Relaxed structures from a DFT study of these cases:
- an N vacancy with added H near the interface of HfO2 on GaN(0001)
- an N vacancy near the interface of HfO2 on GaN(0001)

They can include metastable forms and reference structures, such as a clean host or a free molecule. Learned potentials proposed many of the starting structures, and made any amorphous part.

A periodic cell (Ga75H5Hf36N74O73), relaxed in r2SCAN:
263
Lattice="11.4785 0 0 -0.4415 11.47 0 0.3635 -0.1144 23.3649" pbc="T T T"
N 6.725 0.425 0.073
N 8.954 2.612 0.08
N 5.779 3.39 0.078
N 2.568 3.984 0.11
N 10.984 4.734 0.142
N 4.897 6.386 0.117
N 1.841 7.031 0.137
N 10.257 7.876 0.094
N 1.001 10.26 0.106
N 0.578 1.604 0.175
N 7.007 8.639 0.202
N 4.171 9.353 0.207
N 8.018 5.643 0.269
N 9.337 10.934 0.32
N 3.673 0.988 0.362
Ga 4.372 4.576 0.722
Ga 0.562 8.435 0.698
Ga 8.825 9.083 0.717
Ga 8.49 0.854 0.778
Ga 10.737 2.924 0.816
Ga 7.55 3.795 0.78
Ga 1.265 5.27 0.8
Ga 9.843 6.113 0.828
Ga 5.847 10.083 0.835
Ga 2.805 10.604 0.76
Ga 5.399 1.636 0.863
Ga 2.252 2.212 0.898
Ga 6.637 6.864 0.943
Ga 3.56 7.614 0.885
Ga -0.329 11.399 0.98
N 8.477 0.771 2.747
N 4.445 4.582 2.723
N 0.521 8.4 2.704
N 8.893 9.142 2.721
N 5.386 1.55 2.798
N 2.275 2.269 2.834
N 10.685 3.014 2.792
N 7.58 3.823 2.754
N 1.363 5.327 2.764
N 9.787 6.108 2.784
N 6.673 6.862 2.848
N 3.585 7.629 2.815
N 5.836 9.984 2.792
N 2.735 10.678 2.756
N -0.367 11.425 2.879
Ga 6.72 0.283 3.422
Ga 3.615 0.99 3.407
Ga 8.909 2.544 3.409
Ga 5.801 3.344 3.395
Ga 2.698 4.071 3.413
Ga 11.096 4.811 3.423
Ga 8.029 5.595 3.431
Ga 4.895 6.34 3.428
Ga 1.804 7.113 3.399
Ga 10.235 7.902 3.386
Ga 7.141 8.673 3.407
Ga 4.065 9.428 3.398
Ga 0.988 10.146 3.423
Ga 9.317 10.919 3.407
Ga 0.511 1.757 3.467
N 6.711 0.251 5.366
N 3.606 1.006 5.362
N 0.506 1.768 5.409
N 8.907 2.536 5.376
N 5.808 3.321 5.353
N 2.703 4.082 5.377
N 11.109 4.828 5.393
N 8.024 5.598 5.385
N 4.919 6.358 5.375
N 1.825 7.121 5.363
N 10.231 7.889 5.363
N 7.145 8.654 5.366
N 4.057 9.419 5.356
N 0.96 10.162 5.381
N 9.334 10.931 5.364
Ga 11.543 -0.029 5.998
Ga 8.472 0.744 6.011
Ga 5.379 1.522 5.971
Ga 2.281 2.287 5.998
Ga 10.668 3.05 6.039
Ga 7.578 3.811 6.001
Ga 4.474 4.579 6.001
Ga 1.388 5.359 6.045
Ga 9.79 6.109 6.022
Ga 6.688 6.876 6.005
Ga 3.592 7.639 5.99
Ga 0.512 8.383 6.03
Ga 8.905 9.154 6.024
Ga 5.821 9.93 5.99
Ga 2.728 10.687 5.99
N 5.389 1.505 7.912
N 4.474 4.575 7.947
N 3.609 7.646 7.941
N 5.824 9.924 7.939
N 2.719 10.691 7.936
N 11.542 -0.016 7.953
N 8.477 0.724 7.965
N 2.281 2.297 7.95
N 10.676 3.053 8.011
N 7.58 3.802 7.956
N 1.392 5.385 8.033
N 9.786 6.099 7.99
N 6.686 6.877 7.967
N 0.51 8.382 7.996
N 8.911 9.152 7.986
Ga 3.621 1.013 8.534
Ga 5.795 3.286 8.548
Ga 6.698 0.227 8.581
Ga 0.533 1.751 8.598
Ga 8.893 2.507 8.579
Ga 2.713 4.082 8.6
Ga 8.008 5.598 8.589
Ga 4.913 6.356 8.585
Ga 7.137 8.666 8.626
Ga 4.061 9.432 8.569
Ga 0.948 10.186 8.567
Ga 9.361 10.928 8.644
Ga 11.109 4.849 8.665
Ga 1.879 7.175 8.723
Ga 10.218 7.876 8.65
N 6.691 0.203 10.526
N 3.641 1.008 10.456
N 8.864 2.462 10.55
N 5.778 3.27 10.476
N 7.962 5.588 10.539
N 4.85 6.357 10.547
N 4.035 9.43 10.519
N 0.937 10.189 10.505
N 0.556 1.743 10.571
N 2.717 4.073 10.553
N 10.214 7.847 10.617
N 7.125 8.677 10.581
N 9.378 10.922 10.614
N 11.062 4.797 10.668
Ga 7.528 3.778 11.045
Ga 3.456 7.656 11.039
Ga 2.362 2.244 11.134
Ga 10.637 2.972 11.077
Ga 6.64 6.901 11.133
Ga 2.714 10.715 11.081
Ga 8.428 0.653 11.174
Ga 5.391 1.496 11.164
Ga 4.5 4.55 11.189
Ga 0.453 8.466 11.178
Ga 11.575 -0.03 11.282
Ga 9.687 6.092 11.331
Ga 5.767 9.937 11.254
Ga 1.353 5.11 11.426
Ga 8.879 9.148 11.351
H 0.764 6.595 11.979
O 10.608 2.791 12.94
O 7.534 3.662 12.904
H 8.874 9.214 12.902
O 2.517 10.966 12.868
O 5.367 1.28 12.965
O 2.504 2.256 13.008
O 4.876 4.26 13.001
O 6.4 6.917 12.973
O 3.355 7.791 12.965
O 0.643 8.672 13.015
O 0.326 0.074 13.146
O 8.307 0.604 13.096
O 2.22 5.096 13.102
O 9.176 6.202 13.098
O 5.623 9.937 13.107
Hf 1.542 6.977 13.837
Hf 8.818 2.458 13.913
Hf 0.729 1.927 14.001
Hf 3.908 0.801 14.146
Hf 6.562 5.141 14.075
Hf 5.093 8.064 14.139
Hf 1.228 10.172 14.362
Hf 3.558 4.391 14.533
O 11.448 5.909 14.65
Hf 6.878 11.073 14.629
O 4.785 6.103 14.658
Hf 9.461 6.184 15.034
O 6.786 8.989 14.955
O 8.861 4.119 15.054
O 1.876 0.78 15.179
O 1.541 3.366 15.242
O 3.093 10.427 15.167
O 10.438 1.865 15.385
O 2.438 5.94 15.446
O 5.569 0.366 15.536
O 7.735 1.696 15.514
O 4.01 2.471 15.498
O 1.421 8.251 15.454
O 7.465 6.351 15.617
O 5.944 4.107 15.711
O 11.31 10.158 15.81
O 8.534 10.698 15.859
O 4.281 8.385 16.105
O 9.696 7.93 16.229
Hf 0.724 4.92 16.316
Hf 7.801 8.795 16.637
Hf 10.686 0.171 16.674
Hf 5.982 2.212 16.677
O 10 5.23 16.836
Hf 9.351 3.139 16.908
Hf 4.201 10.391 16.855
Hf 2.501 2.186 17.049
Hf 2.974 7.151 17.006
O 6.245 10.146 17.122
Hf -0.006 8.586 17.18
O 2.461 4.329 17.342
O 4.635 5.848 17.305
Hf 6.653 5.47 17.416
O 7.495 3.467 17.542
O 0.711 6.571 17.51
O 0.822 1.183 17.56
O 11.399 3.594 17.612
O 3.538 0.493 17.721
O 6.857 7.501 17.93
O 2.04 8.902 17.866
O 9.774 1.439 18.04
O 4.425 2.816 18.123
O 10.634 10.207 18.195
O 6.105 0.894 18.319
O 8.208 9.549 18.653
Hf 3.82 4.725 18.808
Hf 10.413 5.627 18.84
O 8.434 5.812 18.773
O 4.436 9.804 18.84
O 3.068 6.719 19.073
O 10.448 7.658 19.113
Hf 6.39 10.549 19.148
Hf 11.513 2.257 19.195
O 2.107 2.731 19.322
O 5.863 4.855 19.252
Hf 4.33 1.142 19.617
O 10.054 3.727 19.62
Hf 7.925 7.579 19.712
Hf 2.858 8.92 19.716
Hf 9.651 10.467 19.948
O 11.397 0.564 20.324
O 8.365 0.159 20.414
O 6.453 8.92 20.442
O 2.36 10.715 20.359
O 5.719 0.048 20.726
O 5.554 2.498 20.691
O 1.358 5.123 20.735
O 1.36 7.892 20.852
O 3.901 4.692 20.962
O 9.046 8.739 21.002
O 10.054 5.905 21.053
O 4.009 7.917 21.125
Hf 6.15 4.404 21.165
O 6.901 6.453 21.175
O 11.179 9.858 21.235
O 2.956 1.492 21.321
O 11.651 2.861 21.286
O 7.93 3.411 21.264
Hf 10.849 7.827 21.298
Hf 2.12 3.342 21.44
Hf 2.644 6.434 21.43
Hf 7.098 1.325 21.482
Hf 1.448 -0.061 21.61
Hf 9.976 3.934 21.66
Hf 5.79 8.024 22.059
H 8.276 5.768 22.642
H 3.984 0.979 22.709
H 9.802 10.824 22.673

A periodic cell (Ga75H5Hf36N74O73, charge +1, net moment 1 μB), relaxed in r2SCAN:
263
Lattice="11.4785 0 0 -0.4415 11.47 0 0.3635 -0.1144 23.3649" pbc="T T T"
N 8.888 2.567 0.019
N 5.765 3.383 0.045
N 6.713 0.404 0.086
N 0.561 1.588 0.109
N 2.544 3.986 0.113
N 10.934 4.716 0.111
N 4.865 6.381 0.121
N 10.256 7.859 0.087
N 0.986 10.247 0.12
N 1.832 7.027 0.187
N 7.002 8.621 0.218
N 4.154 9.333 0.205
N 3.64 0.976 0.309
N 7.989 5.63 0.263
N 9.316 10.914 0.316
Ga 10.676 2.896 0.748
Ga 4.355 4.563 0.719
Ga 0.543 8.43 0.725
Ga 8.82 9.061 0.721
Ga 8.468 0.824 0.802
Ga 5.373 1.621 0.837
Ga 7.535 3.778 0.764
Ga 1.221 5.257 0.804
Ga 9.81 6.102 0.819
Ga 2.784 10.587 0.758
Ga 2.224 2.201 0.873
Ga 3.545 7.605 0.927
Ga 5.832 10.071 0.852
Ga 6.621 6.843 0.961
Ga -0.351 11.383 0.961
N 10.638 2.976 2.738
N 7.545 3.796 2.739
N 4.417 4.558 2.71
N 0.485 8.378 2.717
N 8.857 9.116 2.723
N 2.709 10.65 2.749
N 8.438 0.739 2.757
N 5.347 1.523 2.775
N 2.238 2.232 2.804
N 1.318 5.296 2.762
N 9.74 6.086 2.771
N 3.55 7.604 2.84
N 5.798 9.954 2.801
N 6.633 6.838 2.858
N 11.076 11.402 2.86
Ga 6.675 0.256 3.429
Ga 3.582 0.96 3.401
Ga 0.467 1.733 3.44
Ga 8.868 2.515 3.4
Ga 5.767 3.313 3.386
Ga 2.668 4.033 3.382
Ga 11.037 4.771 3.388
Ga 7.985 5.565 3.433
Ga 4.858 6.312 3.441
Ga 1.761 7.084 3.405
Ga 10.195 7.876 3.386
Ga 7.106 8.648 3.424
Ga 4.029 9.402 3.419
Ga 0.954 10.127 3.421
Ga 9.284 10.891 3.409
N 5.762 3.284 5.342
N 2.674 4.022 5.338
N 11.028 4.783 5.35
N 6.656 0.212 5.373
N 3.568 0.956 5.356
N 0.455 1.734 5.382
N 8.846 2.5 5.365
N 7.96 5.567 5.386
N 4.865 6.325 5.385
N 1.766 7.075 5.37
N 10.176 7.862 5.357
N 7.092 8.623 5.385
N 4.005 9.368 5.372
N 0.915 10.129 5.378
N 9.285 10.898 5.363
Ga 8.42 0.707 6.011
Ga 5.334 1.492 5.978
Ga 2.235 2.232 5.972
Ga 10.607 3.006 6.011
Ga 7.523 3.776 6.006
Ga 4.433 4.541 5.992
Ga 1.326 5.273 5.956
Ga 9.729 6.084 5.997
Ga 6.626 6.845 6.027
Ga 3.533 7.592 6.011
Ga 0.452 8.352 6.024
Ga 8.855 9.124 6.035
Ga 5.761 9.894 6.014
Ga 2.684 10.639 6.003
Ga 11.053 11.408 5.991
N 5.344 1.482 7.922
N 2.234 2.21 7.921
N 4.432 4.543 7.936
N 1.304 5.211 7.912
N 11.044 11.415 7.943
N 8.415 0.685 7.967
N 10.596 2.997 7.98
N 7.515 3.772 7.967
N 9.707 6.09 7.963
N 6.599 6.847 7.997
N 3.506 7.573 7.984
N 0.443 8.34 7.998
N 8.854 9.125 8.001
N 5.736 9.879 7.967
N 2.674 10.619 7.951
Ga 3.584 0.942 8.522
Ga 2.699 3.977 8.543
Ga 6.64 0.187 8.589
Ga 0.471 1.716 8.575
Ga 8.824 2.468 8.581
Ga 5.732 3.265 8.587
Ga 10.991 4.798 8.576
Ga 7.94 5.572 8.586
Ga 4.823 6.31 8.643
Ga 1.742 7.009 8.575
Ga 7.076 8.644 8.632
Ga 3.983 9.346 8.635
Ga 0.895 10.158 8.577
Ga 10.156 7.848 8.672
Ga 9.308 10.904 8.654
N 3.625 0.948 10.435
N 6.655 0.188 10.535
N 0.491 1.776 10.543
N 5.712 3.282 10.533
N 2.723 3.972 10.51
N 7.913 5.581 10.54
H 1.722 7.849 10.492
N 0.872 10.294 10.513
N 8.827 2.472 10.553
N 10.981 4.857 10.6
N 4.771 6.319 10.622
N 7.077 8.675 10.581
N 3.974 9.341 10.605
N 9.33 10.928 10.63
N 10.173 7.86 10.665
Ga 1.365 5.272 10.78
Ga 2.323 2.187 11.069
Ga 10.608 3.026 11.058
Ga 7.478 3.768 11.052
Ga 6.589 6.894 11.096
Ga 2.675 10.689 11.105
Ga 8.388 0.665 11.187
Ga 5.352 1.481 11.151
Ga 0.388 8.595 11.195
Ga 11.515 0.03 11.297
Ga 9.611 6.107 11.35
Ga 5.734 9.931 11.285
Ga 4.42 4.515 11.358
Ga 3.526 7.597 11.39
Ga 8.82 9.16 11.364
O 2.08 6.262 12.118
O 2.536 2.066 12.906
O 10.591 2.835 12.917
O 7.492 3.659 12.916
O 6.429 6.959 12.937
H 8.831 9.222 12.918
O 2.614 10.905 12.915
O 5.417 1.321 12.959
O 0.636 8.692 13.046
O 8.341 0.643 13.12
O 0.381 0.102 13.155
O 4.706 4.437 13.224
O 9.046 6.135 13.151
O 3.487 8.013 13.235
O 5.756 9.983 13.151
Hf 0.78 2.041 13.934
Hf 8.838 2.496 13.913
Hf 1.619 7.104 13.887
Hf 3.949 0.879 14.107
Hf 6.787 5.273 14.055
Hf 5.241 8.142 14.235
Hf 1.262 10.246 14.36
O 0.054 5.993 14.555
O 1.598 3.695 14.709
Hf 6.991 11.065 14.661
O 5.148 6.255 14.866
O 8.86 4.182 15.044
O 6.946 9.001 14.991
Hf 9.579 6.213 15.068
Hf 4.018 4.523 15.193
O 1.861 0.989 15.272
O 10.466 1.886 15.349
O 3.063 10.617 15.291
O 2.591 6.034 15.353
O 5.701 0.348 15.548
O 1.507 8.365 15.507
O 7.839 1.747 15.593
O 4.143 2.397 15.612
O 6.042 4.111 15.713
O 7.621 6.404 15.719
O -0.111 10.219 15.815
O 8.61 10.696 15.931
Hf 0.841 4.843 16.168
O 4.319 8.464 16.166
O 9.797 7.925 16.291
Hf 10.724 0.208 16.652
Hf 6.1 2.164 16.739
Hf 7.855 8.726 16.721
O 10.177 5.183 16.789
Hf 9.414 3.151 16.892
Hf 4.298 10.421 16.88
O 2.631 4.131 17.006
Hf 2.961 7.216 17.021
Hf 2.555 1.989 17.076
O 4.549 5.649 17.157
Hf 0.082 8.651 17.193
O 6.337 10.111 17.169
O 11.588 3.382 17.319
Hf 6.663 5.482 17.433
O 0.836 6.531 17.381
O 7.554 3.522 17.585
O 0.921 1.035 17.725
O 3.579 0.42 17.847
O 2.073 8.916 17.945
O 9.827 1.484 18.033
O 6.755 7.492 17.999
O 4.432 2.723 18.222
O 10.629 10.228 18.17
O 6.194 0.859 18.327
O 8.529 5.964 18.637
Hf 10.499 5.783 18.742
O 8.262 9.466 18.701
Hf 3.735 4.61 18.793
O 4.503 9.861 18.892
O 3.09 6.639 19.006
Hf 11.561 2.298 19.138
O 10.793 7.743 19.103
O 5.796 4.878 19.234
Hf 6.481 10.517 19.188
O 2.015 3.174 19.298
O 10.182 3.863 19.426
Hf 4.439 1.029 19.701
Hf 7.889 7.553 19.802
Hf 2.929 8.934 19.771
Hf 9.732 10.459 19.942
O 11.478 0.579 20.295
O 8.459 0.154 20.421
O 6.5 8.927 20.521
O 2.524 10.711 20.514
O 5.639 2.45 20.714
O 5.855 0.022 20.786
O 9.996 5.985 20.942
O 1.489 7.952 20.931
O 3.856 4.659 20.953
O 1.26 5.258 20.984
O 9.137 8.687 20.963
O 2.902 1.587 21.135
Hf 6.125 4.375 21.149
O 4.091 7.855 21.062
O 11.584 2.877 21.224
O 7.978 3.481 21.189
O 6.886 6.414 21.2
O 11.234 9.865 21.235
Hf 10.955 7.819 21.297
Hf 7.219 1.337 21.521
Hf 2.049 3.409 21.458
Hf 9.984 4.023 21.547
Hf 2.704 6.441 21.529
Hf 1.475 -0.038 21.613
Hf 5.784 8.017 22.119
H 8.225 5.752 22.639
H 3.989 0.96 22.657
H 9.761 10.818 22.668

A periodic cell (Ga75H5Hf36N74O73, charge +1, net moment 1 μB), relaxed in r2SCAN:
263
Lattice="11.4785 0 0 -0.4415 11.47 0 0.3635 -0.1144 23.3649" pbc="T T T"
N 8.888 2.562 0.018
N 5.768 3.374 0.044
N 6.715 0.4 0.086
N 0.562 1.583 0.106
N 2.545 3.98 0.114
N 10.938 4.712 0.111
N 4.873 6.372 0.117
N 10.258 7.857 0.088
N 0.988 10.243 0.119
N 1.836 7.023 0.179
N 7.004 8.616 0.216
N 4.158 9.328 0.203
N 3.642 0.972 0.304
N 7.993 5.624 0.258
N 9.317 10.91 0.315
Ga 10.677 2.891 0.743
Ga 4.357 4.556 0.713
Ga 0.548 8.425 0.719
Ga 8.821 9.057 0.717
Ga 8.469 0.819 0.801
Ga 5.375 1.614 0.838
Ga 7.536 3.774 0.763
Ga 1.226 5.255 0.799
Ga 9.812 6.099 0.815
Ga 5.836 10.066 0.847
Ga 2.787 10.582 0.75
Ga 2.226 2.195 0.87
Ga 3.549 7.598 0.918
Ga 6.626 6.838 0.957
Ga -0.35 11.377 0.959
N 10.641 2.97 2.734
N 7.549 3.792 2.738
N 4.422 4.551 2.704
N 0.489 8.373 2.713
N 8.86 9.113 2.719
N 2.713 10.647 2.742
N 8.442 0.735 2.756
N 5.35 1.518 2.775
N 2.241 2.225 2.8
N 1.322 5.291 2.759
N 9.743 6.081 2.766
N 3.555 7.598 2.834
N 5.804 9.95 2.797
N 6.639 6.833 2.854
N 11.078 11.398 2.857
Ga 6.68 0.251 3.426
Ga 3.585 0.955 3.398
Ga 0.47 1.729 3.437
Ga 8.871 2.511 3.398
Ga 5.771 3.308 3.384
Ga 2.673 4.026 3.374
Ga 11.039 4.766 3.379
Ga 7.989 5.56 3.431
Ga 4.865 6.304 3.431
Ga 1.767 7.079 3.397
Ga 10.196 7.871 3.377
Ga 7.11 8.643 3.42
Ga 4.035 9.399 3.406
Ga 0.959 10.126 3.41
Ga 9.287 10.886 3.407
N 5.766 3.28 5.341
N 2.682 4.013 5.329
N 11.029 4.776 5.341
N 10.175 7.856 5.346
N 6.662 0.208 5.371
N 3.573 0.951 5.353
N 0.46 1.729 5.381
N 8.85 2.495 5.364
N 7.966 5.562 5.386
N 4.875 6.316 5.373
N 1.772 7.069 5.367
N 7.097 8.617 5.382
N 4.013 9.37 5.36
N 0.921 10.13 5.366
N 9.291 10.892 5.362
Ga 1.328 5.255 5.936
Ga 8.425 0.702 6.008
Ga 5.339 1.488 5.976
Ga 2.241 2.227 5.969
Ga 10.61 3 6.009
Ga 7.527 3.772 6.005
Ga 4.436 4.537 5.99
Ga 9.735 6.079 5.996
Ga 6.632 6.839 6.025
Ga 3.553 7.592 5.982
Ga 0.448 8.357 5.994
Ga 8.86 9.118 6.033
Ga 5.768 9.891 6.009
Ga 2.689 10.635 5.995
Ga 11.059 11.403 5.988
N 5.349 1.479 7.92
N 2.239 2.209 7.919
N 4.431 4.542 7.937
N 1.31 5.209 7.885
N 2.679 10.615 7.943
N 11.054 11.405 7.942
N 8.424 0.679 7.964
N 10.604 2.992 7.98
N 7.518 3.768 7.966
N 9.717 6.083 7.965
N 6.602 6.842 7.996
N 3.527 7.575 7.954
N 0.44 8.345 7.968
N 8.863 9.116 8
N 5.745 9.875 7.961
Ga 1.752 7.016 8.406
Ga 3.588 0.939 8.519
Ga 2.693 3.981 8.539
Ga 6.647 0.183 8.585
Ga 0.478 1.706 8.572
Ga 8.828 2.464 8.576
Ga 5.732 3.263 8.586
Ga 11.008 4.793 8.571
Ga 7.945 5.569 8.586
Ga 4.826 6.309 8.648
Ga 7.084 8.638 8.631
Ga 3.992 9.347 8.627
Ga 0.904 10.146 8.577
Ga 10.167 7.844 8.681
Ga 9.316 10.896 8.652
H 1.611 6.682 10.003
N 3.63 0.94 10.432
N 6.662 0.185 10.531
N 0.497 1.749 10.541
N 8.824 2.464 10.548
N 5.706 3.283 10.532
N 2.716 3.97 10.507
N 7.908 5.579 10.539
N 0.894 10.24 10.513
N 10.982 4.837 10.599
N 4.747 6.332 10.629
N 7.089 8.667 10.58
N 3.986 9.345 10.591
N 9.34 10.917 10.628
N 10.201 7.85 10.668
Ga 1.336 5.184 10.922
Ga 10.604 2.998 11.049
Ga 7.476 3.765 11.049
Ga 5.357 1.478 11.147
Ga 2.328 2.173 11.065
Ga 6.576 6.893 11.1
Ga 2.685 10.68 11.107
Ga 8.397 0.656 11.183
Ga 0.471 8.524 11.238
Ga 11.532 -0.007 11.298
Ga 9.608 6.107 11.347
Ga 5.747 9.925 11.279
Ga 4.417 4.523 11.364
Ga 3.479 7.621 11.402
Ga 8.843 9.146 11.363
O 2.086 6.177 12.222
O 2.537 2.079 12.903
O 10.595 2.838 12.911
O 7.491 3.659 12.912
O 6.42 6.958 12.942
H 8.831 9.219 12.917
O 2.609 10.91 12.916
O 5.424 1.316 12.955
O 8.347 0.646 13.114
O 9.049 6.137 13.145
O 0.583 8.716 13.122
O 5.757 9.98 13.144
O 0.384 0.108 13.153
O 4.718 4.432 13.228
O 3.467 8.028 13.257
Hf 0.78 2.044 13.933
Hf 8.84 2.501 13.909
Hf 1.603 7.134 13.918
Hf 3.954 0.88 14.104
Hf 6.767 5.265 14.055
Hf 5.231 8.143 14.239
Hf 1.259 10.267 14.382
O 0.044 6.005 14.575
Hf 6.989 11.068 14.648
O 1.592 3.693 14.723
O 5.126 6.258 14.864
O 8.852 4.188 15.038
O 6.931 9.009 14.998
Hf 9.563 6.226 15.065
Hf 4.001 4.532 15.2
O 1.867 0.983 15.262
O 10.469 1.896 15.349
O 3.078 10.621 15.292
O 2.573 6.042 15.378
O 5.709 0.352 15.546
O 7.84 1.759 15.589
O 4.142 2.398 15.608
O 1.511 8.375 15.558
O 6.029 4.117 15.719
O 7.604 6.409 15.716
O -0.12 10.228 15.828
O 8.6 10.704 15.925
Hf 0.828 4.853 16.174
O 4.316 8.467 16.185
O 9.785 7.936 16.293
Hf 10.707 0.216 16.656
Hf 6.1 2.168 16.738
Hf 7.847 8.731 16.724
O 10.153 5.197 16.786
Hf 9.403 3.161 16.886
Hf 4.307 10.428 16.885
O 2.621 4.124 17.01
Hf 2.95 7.229 17.039
Hf 2.561 1.985 17.071
O 4.538 5.652 17.161
Hf 0.069 8.658 17.206
O 6.338 10.114 17.183
O 11.558 3.413 17.341
Hf 6.658 5.488 17.439
O 0.817 6.527 17.409
O 7.546 3.525 17.585
O 0.91 1.061 17.708
O 3.572 0.415 17.852
O 9.817 1.495 18.034
O 6.758 7.496 18.005
O 2.052 8.915 17.979
O 4.425 2.72 18.222
O 10.626 10.243 18.177
O 6.185 0.859 18.325
O 8.521 5.955 18.64
Hf 10.498 5.779 18.741
O 8.265 9.471 18.706
Hf 3.727 4.608 18.794
O 4.501 9.868 18.899
O 3.083 6.633 19.023
Hf 11.554 2.309 19.14
O 10.752 7.747 19.107
O 5.787 4.878 19.235
Hf 6.483 10.52 19.198
O 2.005 3.183 19.304
O 10.173 3.869 19.446
Hf 4.438 1.031 19.704
Hf 7.908 7.554 19.802
Hf 2.928 8.951 19.787
Hf 9.729 10.467 19.95
O 11.482 0.585 20.291
O 8.458 0.164 20.424
O 6.504 8.924 20.519
O 2.532 10.726 20.529
O 5.637 2.454 20.713
O 5.856 0.028 20.791
O 9.981 5.996 20.948
O 1.479 7.958 20.927
O 3.846 4.661 20.954
O 1.242 5.261 20.984
O 9.132 8.703 20.98
O 2.899 1.597 21.137
Hf 6.121 4.381 21.149
O 4.088 7.862 21.069
O 11.577 2.876 21.23
O 7.972 3.486 21.194
O 6.891 6.415 21.195
O 11.235 9.873 21.237
Hf 10.948 7.825 21.299
Hf 7.218 1.347 21.527
Hf 2.041 3.413 21.46
Hf 2.695 6.442 21.51
Hf 1.471 -0.026 21.617
Hf 9.98 4.03 21.551
Hf 5.789 8.012 22.113
H 8.226 5.747 22.635
H 3.993 0.958 22.653
H 9.762 10.814 22.667
